Simulation summary

Within SevenNet-0 (machine-learned potential), monoclinic strontium ruthenium iridium oxide Sr4RuIrO8 (space group C2/m) is found to have a ΔH_f of -2.04 eV atom⁻¹.
monoclinic tantalum niobium carbide Ta2NbC3 (space group C2/m) (C2/m order) was studied in PET-OMat-S (machine-learned potential), where its ΔH_f equals -0.61 eV atom⁻¹.
Within PBE+U, Ag2NiGeO4 (space group Pc) is found to have a ΔH_f of -1.17 eV atom⁻¹.
Within MACE-MPA-0 (machine-learned potential), Pt3NiTe4 (space group R3m) (remark: doubtful: it includes the strain energy of another functional's geometry) is found to have a ΔH_f of -0.32 eV atom⁻¹.
ZrSnS4 (space group P-4m2) was studied in GGA-PBEsol, where its ΔH_f equals -0.92 eV atom⁻¹.
Within PET-OMat-S (machine-learned potential), rhombohedral MgZnNI (space group R3m) is found to have a ΔH_f of -0.30 eV atom⁻¹.
Mg2Zn5O7 (space group R3m) was studied in MACE-MPA-0 (machine-learned potential), where its ΔH_f equals -1.91 eV atom⁻¹.
Within GGA-PBEsol, rhombohedral barium calcium fluoride BaCaF4 (space group R-3m) is found to have a ΔH_f of -3.86 eV atom⁻¹.
tetragonal lanthanum aluminum germanide (space group I4_1md) was studied in GGA-PBEsol, where its ΔH_f equals -0.74 eV atom⁻¹.
Within PET-OMat-S (machine-learned potential), rhombohedral Li4AuInPb2 intermetallic (space group R-3m) is found to have a ΔH_f of -0.34 eV atom⁻¹.
As measured, BP (cubic, F-43m) has a formation enthalpy of -115.5 kJ/mol (298 K). wurtzite boron monophosphide was studied in GGA-PBEsol, where its ΔH_f equals -0.43 eV atom⁻¹.
Within GGA-PBEsol, tetragonal magnesium iron vanadium oxide Mg2FeVO6 (space group P4/mmm) is found to have a ΔH_f of -1.88 eV atom⁻¹.
Within GGA-PBE, orthorhombic holmium manganese selenide Ho3MnSe6 (space group Cmc2_1) is found to have a ΔH_f of -1.72 eV atom⁻¹.
Within GGA-PBE, KBiHf2O6 (space group Amm2) is found to have a ΔH_f of -2.68 eV atom⁻¹.
Sc2GeHfO7 (space group Cm) was studied in MS2 (remark: doubtful: it includes the strain energy of another functional's geometry), where its ΔH_f equals -3.02 eV atom⁻¹.
Within PET-OMat-S (machine-learned potential), tetragonal barium cerium chromium sulfide Ba2CeCrS6 (space group P4/mmm) is found to have a ΔH_f of -1.40 eV atom⁻¹.
cubic magnesium yttrium arsenide Mg3Y2As4 (space group P-43m) was studied in r²SCAN, where its ΔH_f equals -0.94 eV atom⁻¹.
HfTi2MoN4 (space group P4/mmm) was studied in GGA-PBEsol, where its ΔH_f equals -1.53 eV atom⁻¹.
Within GGA-PBEsol, cubic lanthanum scandium indium oxide La2ScInO6 (space group Fm-3m) is found to have a ΔH_f of -2.88 eV atom⁻¹.
trigonal In2GaP2As (space group P3m1) was studied in r²SCAN, where its ΔH_f equals -0.40 eV atom⁻¹.
monoclinic niobium titanium oxide Nb3TiO8 (space group C2/m) was studied in MACE-MPA-0 (machine-learned potential), where its ΔH_f equals -2.73 eV atom⁻¹.
cubic ThNi2 intermetallic (space group Fd-3m) was studied in r²SCAN+rVV10, where its ΔH_f equals -0.30 eV atom⁻¹.
Within r²SCAN+D3(BJ), W2Mo2S3Te5 (space group Pm) is found to have a ΔH_f of -0.46 eV atom⁻¹.
Experiment gives NbN (ε, hexagonal, P63/mmc) a formation enthalpy of -234 kJ/mol. delta′-niobium(III) nitride was studied in PET-OMAD-S (machine-learned potential), where its ΔH_f equals -1.18 eV atom⁻¹.
tetragonal GeBiSbTe4 (space group I-4m2) was studied in MACE-MPA-0 (machine-learned potential), where its ΔH_f equals -0.08 eV atom⁻¹.
tetragonal Li3ScF2Cl4 (space group I4/mmm) was studied in GGA-PBE, where its ΔH_f equals -2.36 eV atom⁻¹.
Within PET-OMat-S (machine-learned potential), tetragonal sodium lanthanum bismuth iodide NaLaBiI (space group P4/mmm) is found to have a ΔH_f of -1.06 eV atom⁻¹.
monoclinic Pb6SeTe5 (space group P2/m) was studied in r²SCAN, where its ΔH_f equals -0.53 eV atom⁻¹.
SnMoS4 (space group P-6m2) was studied in rev-vdW-DF2, where its ΔH_f equals -0.53 eV atom⁻¹.
Within GGA-PBEsol, Mg2CoAg (space group P4/mmm) is found to have a ΔH_f of 0.02 eV atom⁻¹.
La3Sc3In2C2 (space group P-4m2) was studied in PET-MAD-S 1.6 (machine-learned potential), where its ΔH_f equals -0.54 eV atom⁻¹.
Within PBE+D3(BJ), trigonal HfSn3S2Se6 (space group P3m1) is found to have a ΔH_f of -0.66 eV atom⁻¹.